First-principles data

## dangling bond on an As atom back-bonded to one As, one Ga and one In, near the interface between Al₂O₃ and In₀.₅Ga₀.₅As(001) terminated by As, 1.4 Å into the In0.5Ga0.5As from interface 2, the lower As-terminated (001) face of In0.5Ga0.5As against Al2O3, total charge 0, reaction: among the atoms of As• + H2O, a step that breaks O-H and forms As-H
HSE06 + transition-state theory with a kT/h prefactor results
remark: one path at one site in one model; a more direct path may be much lower; not checked against measurements
zero-point-corrected log10 of the reverse reaction rate in s⁻¹ at 125 °C: 9.8
zero-point-corrected log10 of the reverse reaction rate in s⁻¹ at 400 °C: 11.3

## regular O site near the interface between amorphous In₃GaZn₂O₈ and amorphous Al₂O₃ on top of it, 0.6 Å into the amorphous In3GaZn2O8 from interface 2, total charge +1, reaction: O-H → H on another O, sought towards the channel's middle
HSE06 + transition-state theory with a kT/h prefactor results
remark: one path at one site in one model; not checked against measurements
zero-point-corrected log10 of the reverse reaction rate in s⁻¹ at 125 °C: 5.8
zero-point-corrected log10 of the reverse reaction rate in s⁻¹ at 400 °C: 9.0

## an O vacancy near the interface of La-doped HfO2/SiO2 on Si(001), 0.2 Å into the amorphous HfO2 from interface 2, the first interface of SiO2 with HfO2, total charge 0, reaction: the O vacancy + H2 → 2 H on its cations
r2SCAN + transition-state theory with a kT/h prefactor results
remark: one path at one site in one model; the bonds that change differ from those named; not checked against measurements
zero-point-corrected log10 of the reverse reaction rate in s⁻¹ at 125 °C: 6.5
zero-point-corrected log10 of the reverse reaction rate in s⁻¹ at 400 °C: 9.4

## regular O site near the interface between amorphous In₂O₃ and amorphous HfO₂ on top of it, 1.6 Å into the amorphous In2O3 from interface 2, total charge +1, reaction: O-H → H on another O, sought towards the channel's middle
HISS + transition-state theory with a kT/h prefactor results
remark: one path at one site in one model; not checked against measurements
zero-point-corrected log10 of the reverse reaction rate in s⁻¹ at 125 °C: 6.5
zero-point-corrected log10 of the reverse reaction rate in s⁻¹ at 400 °C: 9.3

## O₂Si-back-bonded Si dangling bond near the SiO₂/Si(001) interface of model 2, 0.9 Å into the amorphous SiO2 from interface 1, total charge +1, reaction: Si-H → bare Si + H in a nearby bond
HISS + transition-state theory with a kT/h prefactor results
remark: one path at one site in one model; the same calculation in HSE06 missed its lab check
zero-point-corrected log10 of the reverse reaction rate in s⁻¹ at 125 °C: 5.3
zero-point-corrected log10 of the reverse reaction rate in s⁻¹ at 400 °C: 8.6

## an O vacancy near the interface of amorphous Al2O3 on amorphous InGa3Zn2O8, 0.7 Å into the amorphous Al2O3 from interface 1, total charge 0, reaction: the O vacancy + H2 → 2 H on its cations
HISS + transition-state theory with a kT/h prefactor results
remark: one path at one site in one model; not checked against measurements
zero-point-corrected log10 of the reverse reaction rate in s⁻¹ at 125 °C: -16.5
zero-point-corrected log10 of the reverse reaction rate in s⁻¹ at 400 °C: -4.2

## a regular O atom near the interface of amorphous Al2O3 on amorphous InGaZnO4, 5.1 Å into the amorphous Al2O3 from interface 2, total charge +1, reaction: O-H → H on another O, sought towards the channel's middle
r2SCAN + transition-state theory with a kT/h prefactor results
remark: one path at one site in one model; not checked against measurements
zero-point-corrected log10 of the reverse reaction rate in s⁻¹ at 125 °C: 0.3
zero-point-corrected log10 of the reverse reaction rate in s⁻¹ at 400 °C: 5.7

## an O vacancy near the interface of amorphous SiO2 on amorphous InGaZnO4, 6.4 Å into the amorphous InGaZnO4 from interface 1, total charge 0, reaction: the O vacancy + H2 → 2 H on its cations
RPBE + transition-state theory with a kT/h prefactor results
remark: one path at one site in one model; may include a change elsewhere in the stack; not checked against measurements
zero-point-corrected log10 of the reverse reaction rate in s⁻¹ at 125 °C: 1.2
zero-point-corrected log10 of the reverse reaction rate in s⁻¹ at 400 °C: 6.2

## an O vacancy near the interface of amorphous HfO2 on amorphous Al2O3, 1.9 Å into the amorphous HfO2 from interface 1, total charge 0, reaction: the O vacancy + H2 → 2 H on its cations
r2SCAN + transition-state theory with a kT/h prefactor results
remark: one path at one site in one model; not checked against measurements
zero-point-corrected log10 of the reverse reaction rate in s⁻¹ at 125 °C: -4.7
zero-point-corrected log10 of the reverse reaction rate in s⁻¹ at 400 °C: 2.8

## O vacancy in the vicinity of the a-InGaZnO₄/a-HfO₂ interface, 0.7 Å into the amorphous HfO2 from interface 2, total charge 0, reaction: the O vacancy + H2 → 2 H on its cations
r2SCAN + transition-state theory with a kT/h prefactor results
remark: one path at one site in one model; a lower spin state wasn't relaxed; not checked against measurements
zero-point-corrected log10 of the reverse reaction rate in s⁻¹ at 125 °C: 2.4
zero-point-corrected log10 of the reverse reaction rate in s⁻¹ at 400 °C: 6.9

## near-interfacial oxygen vacancy in the Al₂O₃/GaN(0001) system, 2.7 Å into the amorphous Al2O3 from interface 1, the Ga face, (0001), of GaN against Al2O3, total charge 0, reaction: the O vacancy + H2 → 2 H on its cations
HSE06 + transition-state theory with a kT/h prefactor results
remark: one path at one site in one model; not checked against measurements
zero-point-corrected log10 of the reverse reaction rate in s⁻¹ at 125 °C: -7.4
zero-point-corrected log10 of the reverse reaction rate in s⁻¹ at 400 °C: 1.1

## a Si dangling bond (backed by two Ge and one O) near the interface of HfO2/SiO2 on Si0.75Ge0.25(001) strained to Si, 0.4 Å into the Si0.75Ge0.25 from interface 4, the lower (001) face of Si0.75Ge0.25 against SiO2, total charge 0, reaction: Si-H + H2O → Si-OH + H2
r2SCAN + transition-state theory with a kT/h prefactor results
remark: one path at one site in one model; the products have a lower arrangement; not checked against measurements
zero-point-corrected log10 of the reverse reaction rate in s⁻¹ at 125 °C: -5.0
zero-point-corrected log10 of the reverse reaction rate in s⁻¹ at 400 °C: 2.6

## an O vacancy near the interface of amorphous HfO2 on amorphous SiO2, 5.5 Å into the amorphous HfO2 from interface 1, total charge 0, reaction: the O vacancy + H2 → 2 H on its cations
HISS + transition-state theory with a kT/h prefactor results
remark: one path at one site in one model; not checked against measurements
zero-point-corrected log10 of the reverse reaction rate in s⁻¹ at 125 °C: -17.2
zero-point-corrected log10 of the reverse reaction rate in s⁻¹ at 400 °C: -4.7

## regular O site near the interface between amorphous InGaZn₄O₇ and amorphous HfO₂ on top of it, 0.9 Å into the amorphous InGaZn4O7 from interface 2, total charge +1, reaction: O-H → H on another O, sought towards the channel's middle
r2SCAN + transition-state theory with a kT/h prefactor results
remark: one path at one site in one model; not checked against measurements
zero-point-corrected log10 of the reverse reaction rate in s⁻¹ at 125 °C: 8.5
zero-point-corrected log10 of the reverse reaction rate in s⁻¹ at 400 °C: 10.5

## a regular Al-O bond near the interface of Al2O3 on Ga-terminated GaAs(001), 1.2 Å into the amorphous Al2O3 from interface 1, the upper cation-terminated (001) face of GaAs against Al2O3, total charge 0, reaction: Al-O + HF → Al-F + H-O
r2SCAN+rVV10 + transition-state theory with a kT/h prefactor results
remark: one path at one site in one model; the bonds that change differ from those named; may include a change elsewhere in the stack; not checked against measurements
zero-point-corrected log10 of the reverse reaction rate in s⁻¹ at 125 °C: -6.2
zero-point-corrected log10 of the reverse reaction rate in s⁻¹ at 400 °C: 1.8

## an O vacancy near the interface of amorphous HfO2 on monolayer WS2, 1.1 Å into the amorphous HfO2 from interface 1, total charge +2, reaction: H in the O vacancy + H on a nearby anion → the vacancy + H2
r2SCAN+rVV10 + transition-state theory with a kT/h prefactor results
remark: one path at one site in one model; may include a change elsewhere in the stack; not checked against measurements
zero-point-corrected log10 of the reverse reaction rate in s⁻¹ at 125 °C: -0.5
zero-point-corrected log10 of the reverse reaction rate in s⁻¹ at 400 °C: 5.2

## Si2N2O on Si(001), Si dangling bond (backed by three Si, a centre of the Pb family) near the interface, 0.8 Å into the Si from interface 1, total charge +1, reaction: Si-H → bare Si + H in a nearby bond
HISS + transition-state theory with a kT/h prefactor results
remark: one path at one site in one model; the same calculation in HSE06 missed its lab check
zero-point-corrected log10 of the reverse reaction rate in s⁻¹ at 125 °C: 1.2
zero-point-corrected log10 of the reverse reaction rate in s⁻¹ at 400 °C: 6.2

## intact Si–Si bond close to the Si₄O₅N₂/Si(001) interface, 0.1 Å into the amorphous Si4O5N2 from interface 2, total charge 0, reaction: Si-Si + HF → Si-F + H-Si
RPBE + transition-state theory with a kT/h prefactor results
remark: one path at one site in one model; not checked against measurements
zero-point-corrected log10 of the reverse reaction rate in s⁻¹ at 125 °C: 4.7
zero-point-corrected log10 of the reverse reaction rate in s⁻¹ at 400 °C: 8.3

## N(Ga)2(Al) dangling-bond defect near the interfaces of SiO₂ with the polar faces of Al₀.₂₅Ga₀.₇₅N, 0.8 Å into the Al0.25Ga0.75N from interface 2, the N face, (000-1), of Al0.25Ga0.75N against SiO2, total charge 0, reaction: N• + H2 → N-H + H
r2SCAN + transition-state theory with a kT/h prefactor results
remark: one path at one site in one model; not checked against measurements
zero-point-corrected log10 of the reverse reaction rate in s⁻¹ at 125 °C: 4.7
zero-point-corrected log10 of the reverse reaction rate in s⁻¹ at 400 °C: 8.3

## regular Al-Sn bond near the interface of amorphous Al2O3 on SnO(001), 0.7 Å into the SnO from interface 1, total charge 0, reaction: Al-Sn + H2O → Al-OH + H-Sn
r2SCAN+rVV10 + transition-state theory with a kT/h prefactor results
remark: one path at one site in one model; an end point may not be fully relaxed; not checked against measurements
zero-point-corrected log10 of the reverse reaction rate in s⁻¹ at 125 °C: -5.3
zero-point-corrected log10 of the reverse reaction rate in s⁻¹ at 400 °C: 2.3

## a regular O atom near the interface of amorphous HfO2 on amorphous InGa3Zn2O8, 5.8 Å into the amorphous HfO2 from interface 1, total charge +1, reaction: O-H → H on another O, sought towards the channel's middle
HSE06 + transition-state theory with a kT/h prefactor results
remark: one path at one site in one model; an end point may not be fully relaxed; not checked against measurements
zero-point-corrected log10 of the reverse reaction rate in s⁻¹ at 125 °C: 10.6
zero-point-corrected log10 of the reverse reaction rate in s⁻¹ at 400 °C: 11.8

## host Al-O bond close to the interface of an amorphous Al₂O₃ film on amorphous InGaZn₄O₇, 0.9 Å into the amorphous Al2O3 from interface 1, total charge 0, reaction: Al-O + H2 → Al-H + H-O
RPBE + transition-state theory with a kT/h prefactor results
remark: one path at one site in one model; not checked against measurements
zero-point-corrected log10 of the reverse reaction rate in s⁻¹ at 125 °C: 7.3
zero-point-corrected log10 of the reverse reaction rate in s⁻¹ at 400 °C: 9.8

## ordinary near-interfacial Si–Si bond in a SiO₂-on-Si₀.₇₅Ge₀.₂₅(001) stack (Si₀.₇₅Ge₀.₂₅ strained to a∥ = a_Si), 1.6 Å into the Si0.75Ge0.25 from interface 1, total charge 0, reaction: Si-Si + HF → Si-F + H-Si
r2SCAN+rVV10 + transition-state theory with a kT/h prefactor results
remark: one path at one site in one model; the products have a lower arrangement; not checked against measurements
zero-point-corrected log10 of the reverse reaction rate in s⁻¹ at 125 °C: -6.4
zero-point-corrected log10 of the reverse reaction rate in s⁻¹ at 400 °C: 1.7

## threefold-coordinated Si atom (O_3≡Si•) near the interface of SiO₂ on polar 4H-SiC faces, 4.6 Å into the amorphous SiO2 from interface 1, the Si face, (0001), of 4H-SiC against SiO2, total charge 0, reaction: Si-H + HCl → Si-Cl + H2
HSE06 + transition-state theory with a kT/h prefactor results
remark: one path at one site in one model; an end point may not be fully relaxed; the products have a lower arrangement; not checked against measurements
zero-point-corrected log10 of the reverse reaction rate in s⁻¹ at 125 °C: -16.3
zero-point-corrected log10 of the reverse reaction rate in s⁻¹ at 400 °C: -4.1

## host Si-O bond close to the interface of an amorphous La₂O₃ film on amorphous SiO₂, 2.7 Å into the amorphous SiO2 from interface 1, total charge 0, reaction: Si-O + a free H atom → Si• + H-O
RPBE + transition-state theory with a kT/h prefactor results
remark: one path at one site in one model; an end point may not be fully relaxed; may include a change elsewhere in the stack; more than one step, with one saddle converged; no saddle lies above both ends; not checked against measurements
zero-point-corrected log10 of the reverse reaction rate in s⁻¹ at 125 °C: 8.2
zero-point-corrected log10 of the reverse reaction rate in s⁻¹ at 400 °C: 10.4

## Si dangling bond back-bonded to two Si and one O near the Al₂O₃/Si(001) interface, 0.6 Å into the Si from interface 2, the lower (001) face of Si against Al2O3, total charge +1, reaction: Si-H → bare Si + H in a nearby bond
r2SCAN + transition-state theory with a kT/h prefactor results
remark: one path at one site in one model; the same calculation in HSE06 missed its lab check
zero-point-corrected log10 of the reverse reaction rate in s⁻¹ at 125 °C: 6.5
zero-point-corrected log10 of the reverse reaction rate in s⁻¹ at 400 °C: 9.4

## threefold-coordinated Ga atom with one dangling bond and three N neighbours, near the interface between Al₂O₃ and Al₀.₂₅Ga₀.₇₅N(0001), 0.9 Å into the Al0.25Ga0.75N from interface 1, the Ga face, (0001), of Al0.25Ga0.75N against Al2O3, total charge 0, reaction: Ga• + H2O → Ga-OH + H
HSE06 + transition-state theory with a kT/h prefactor results
remark: one path at one site in one model; the released atom ends up bonded, not free; not checked against measurements
zero-point-corrected log10 of the reverse reaction rate in s⁻¹ at 125 °C: 7.5
zero-point-corrected log10 of the reverse reaction rate in s⁻¹ at 400 °C: 9.9

## near-interfacial O vacancy in the am-Al₂O₃/ZnO(11-20) heterostructure, 3.8 Å into the ZnO from interface 1, total charge +1, reaction: H in the O vacancy → the vacancy + H on a nearby anion
r2SCAN + transition-state theory with a kT/h prefactor results
remark: one path at one site in one model; the products have a lower arrangement; not checked against measurements
zero-point-corrected log10 of the reverse reaction rate in s⁻¹ at 125 °C: -0.1
zero-point-corrected log10 of the reverse reaction rate in s⁻¹ at 400 °C: 5.5

## N3≡Ga• dangling bond near the Si₃N₄/GaN polar-face interfaces, 0.6 Å into the GaN from interface 1, the Ga face, (0001), of GaN against Si3N4, total charge 0, reaction: Ga• + H2 → Ga-H + H
RPBE + transition-state theory with a kT/h prefactor results
remark: one path at one site in one model; a route with other bond changes is lower; the released atom ends up bonded, not free; an end point may not be fully relaxed; not checked against measurements
zero-point-corrected log10 of the reverse reaction rate in s⁻¹ at 125 °C: 10.8
zero-point-corrected log10 of the reverse reaction rate in s⁻¹ at 400 °C: 11.9

## V_O near the orthorhombic Hf₀.₅Zr₀.₅O₂(100)/amorphous SiO₂ interface, 5.0 Å into the amorphous SiO2 from interface 1, total charge 0, reaction: Si-Si + H2O → Si-OH + H-Si
RPBE + transition-state theory with a kT/h prefactor results
remark: one path at one site in one model; may include a change elsewhere in the stack; the products have a lower arrangement; not checked against measurements
zero-point-corrected log10 of the reverse reaction rate in s⁻¹ at 125 °C: -16.2
zero-point-corrected log10 of the reverse reaction rate in s⁻¹ at 400 °C: -4.1

## Si dangling bond back-bonded to two Si and one O near the HfO₂/Si(001) interface, 0.4 Å into the Si from interface 1, the upper (001) face of Si against HfO2, total charge 0, reaction: Si• + H2O → Si-OH + H
HSE06 + transition-state theory with a kT/h prefactor results
remark: one path at one site in one model; the released atom ends up bonded, not free; an end point may not be fully relaxed; more than one step, with one saddle converged; not checked against measurements
zero-point-corrected log10 of the reverse reaction rate in s⁻¹ at 125 °C: 2.2
zero-point-corrected log10 of the reverse reaction rate in s⁻¹ at 400 °C: 6.8

## C DB backed by three Si atoms near the 4H-SiC(0001)/Al₂O₃ interface, 0.9 Å into the 4H-SiC from interface 2, the C face, (000-1), of 4H-SiC against Al2O3, total charge +1, reaction: among the atoms of C-H + H in a bond of the channel, a step that breaks C-Si, C-H and Al-H and forms C-H and C-Al
HSE06 + transition-state theory with a kT/h prefactor results
remark: one path at one site in one model; a more direct path may be much lower; the products have a lower arrangement; this method missed its lab check
zero-point-corrected log10 of the reverse reaction rate in s⁻¹ at 125 °C: 7.5
zero-point-corrected log10 of the reverse reaction rate in s⁻¹ at 400 °C: 9.9